When CoSi (space group P213) is calculated with PBEsol on rescaled r2SCAN geometries (remark: not checked against measurements), the ballistic conductance per cross-sectional area of the bulk crystal for [1-21] transport at 300 K is 0.0768 ×10¹⁵ S/m². We ran PBEsol on rescaled r2SCAN geometries on elemental silver (space group Fm-3m, cubic) (remark: not checked against measurements) and found that its ballistic conductance per cross-sectional area of the bulk crystal for [011] transport at 300 K is 0.925 ×10¹⁵ S/m². When tungsten (space group Im-3m, cubic) is calculated with r²SCAN (remark: not checked against measurements), the ballistic conductance per cross-sectional area of the bulk crystal for [001] transport at 300 K is 0.875 ×10¹⁵ S/m². When platinum (space group Fm-3m, cubic) is calculated with r2SCAN on rescaled PBEsol geometries (remark: not checked against measurements), the ballistic conductance per cross-sectional area of the bulk crystal for [1-21] transport at 300 K is 2.06 ×10¹⁵ S/m². When AlIr (space group Pm-3m, cubic) is calculated with RPBE on rescaled r2SCAN geometries (remark: not checked against measurements), the ballistic conductance per cross-sectional area of the bulk crystal for [111] transport at 300 K is 0.325 ×10¹⁵ S/m². When molybdenum (space group Im-3m, cubic) is calculated with PBEsol on rescaled r2SCAN geometries (remark: not checked against measurements), the ballistic conductance per cross-sectional area of the bulk crystal for [100] transport at 300 K is 1.31 ×10¹⁵ S/m². When Pd2Si (space group P-62m) is calculated with RPBE on rescaled r2SCAN geometries (remark: not checked against measurements), the ballistic conductance per cross-sectional area of the bulk crystal for [2-1-10] transport at 300 K is 0.359 ×10¹⁵ S/m². We ran RPBE on rescaled r2SCAN geometries on molybdenum phosphide (space group P-6m2, hexagonal) (remark: not checked against measurements) and found that its ballistic conductance per cross-sectional area of the bulk crystal for [11-20] transport at 300 K is 0.604 ×10¹⁵ S/m². When RhSi (space group Pnma) is calculated with RPBE on rescaled r2SCAN geometries (remark: not checked against measurements), the ballistic conductance per cross-sectional area of the bulk crystal for [001] transport at 300 K is 0.227 ×10¹⁵ S/m². We ran RPBE on rescaled r2SCAN geometries on copper dialuminide (space group I4/mcm, tetragonal) (remark: not checked against measurements) and found that its ballistic conductance per cross-sectional area of the bulk crystal for [1-1-1] transport at 300 K is 0.971 ×10¹⁵ S/m². When TaP (space group I41md) is calculated with r²SCAN (remark: not checked against measurements), the ballistic conductance per cross-sectional area of the bulk crystal for [100] transport at 300 K is 0.0511 ×10¹⁵ S/m². We ran PBEsol on rescaled r2SCAN geometries on niobium phosphide (space group I41md, tetragonal) (remark: not checked against measurements) and found that its ballistic conductance per cross-sectional area of the bulk crystal for [11-1] transport at 300 K is 0.0384 ×10¹⁵ S/m². We ran RPBE on rescaled r2SCAN geometries on dinickel silicide (space group Pnma, orthorhombic) (remark: not checked against measurements) and found that its ballistic conductance per cross-sectional area of the bulk crystal for [001] transport at 300 K is 0.589 ×10¹⁵ S/m². When titanium disilicide (space group Fddd, orthorhombic) (a shortest, b intermediate, c longest) is calculated with PBEsol on rescaled r2SCAN geometries (remark: not checked against measurements), the ballistic conductance per cross-sectional area of the bulk crystal for [1-10] transport at 300 K is 0.624 ×10¹⁵ S/m². We ran r2SCAN on rescaled PBEsol geometries on cobalt (space group P63/mmc, hexagonal) (remark: not checked against measurements) and found that its ballistic conductance per cross-sectional area of the bulk crystal for [11-20] transport at 300 K is 1.06 ×10¹⁵ S/m². When TaAs (space group I41md) is calculated with PBEsol + non-self-consistent spin-orbit coupling on rescaled r2SCAN geometries (remark: not checked against measurements), the ballistic conductance per cross-sectional area of the bulk crystal for [100] transport at 300 K is 0.0330 ×10¹⁵ S/m².